Formula  Space group  Case  Method  Remark  Calculated bandgap [eV]  experiment
Co2Al3  I4/mmm  (001) surface, 14.1 Å film  DFT-PBEsol  -  0.00  -
LaPd2Sc  P4/mmm  -  hybrid DFT (HSE06)  -  0.00  -
La2Pd2RhSn3Y  -  (010) thin film, ~13 Å thick ({10-10} of the parent hexagonal lattice), outermost La replaced by Lu  hybrid DFT (HSE06)  -  0.00  -
Y2PSe  Cmcm  -  DFT (r2SCAN)  -  0.00  -
Ba3Ge2Zn2  Immm  -  DFT-PBEsol  -  0.00  -
I2Mg2Se  P-3m1  nanosheet, 2-layer  HSE06+D3  -  3.46  -
As4La5P  Immm  -  r2SCAN+D3(BJ)-ATM  doubtful: the gap is so narrow that the bands may be crossed or inverted  0.05  -
ErSiTi(001)  P4/nmm  7.5 Å thick film  DFT (r2SCAN)  doubtful: the cell isn't fully relaxed  0.00  -
Cu3Pd3Sn2  Pmmm  -  DFT (r2SCAN)  -  0.00  -
AsNPt  P213  -  r2SCAN0  -  2.24  -
β2-F6Na2Th(10-10)  -  20.7 Å thick film  hybrid DFT (HSE06)  -  8.56  -
Ga2PdRu(110)  Fm-3m  6.4 Å thick film  hybrid DFT (HSE06)  -  0.00  -
AuClCsRb(11-20)  R3m  7.2 Å thick film  hybrid DFT (HSE06)  -  3.11  -
Ni4S  -  (001) film, about 10 Å thick, with Mn for the outermost Ni  DFT (r2SCAN)  -  0.00  -
Ca2F2Te  Fmmm  -  DFT (r2SCAN)  -  2.04  -
FePd3(100)  I4/mmm  3.8 Å thick film  PBEsol+DMFT  -  0.00  bulk FePd3 (Pm-3m): band gap = 0 eV (a metal, no gap)